Computed values

## SnRhCo$_2$Y$_2$ (space group C2/m), cell parameters taken from Y$_2$Co$_2$RhGe
r²SCAN results
remark: without LO-TO splitting
maximum zone-center phonon frequency (no LO-TO splitting): 355 1/cm

## CuIr$_2$Y$_2$ (space group Immm), -1.5% [010] uniaxial strain
MACE-MPA-0 (machine-learned potential) results
remark: without LO-TO splitting
maximum zone-center phonon frequency (no LO-TO splitting): 194 1/cm

## MgCoSb (space group F$\bar{4}$3m)
HISS results
remark: without LO-TO splitting
maximum zone-center phonon frequency (no LO-TO splitting): 269 1/cm

## In4NAs3 (space group R3m), -2.4% biaxial strain in the (0001) plane
PBEsol results
remark: without LO-TO splitting
maximum zone-center phonon frequency (no LO-TO splitting): 489 1/cm

## Cs2KMoBrF5 (space group I4mm), -3% biaxial strain in the (001) plane
r²SCAN results
remark: without LO-TO splitting
maximum zone-center phonon frequency (no LO-TO splitting): 486 1/cm

## Co$_2$ZrLaSi$_2$ (space group P$\bar{3}$m1)
PBEsol results
remark: without LO-TO splitting
maximum zone-center phonon frequency (no LO-TO splitting): 325 1/cm

## IrRbS$_2$ (space group P$\bar{3}$m1)
PET-MAD-S 1.6 (machine-learned potential) results
remark: without LO-TO splitting
maximum zone-center phonon frequency (no LO-TO splitting): 325 1/cm

## CuMoZr$_2$ (space group Fm$\bar{3}$m)
PBEsol results
remark: without LO-TO splitting
maximum zone-center phonon frequency (no LO-TO splitting): 198 1/cm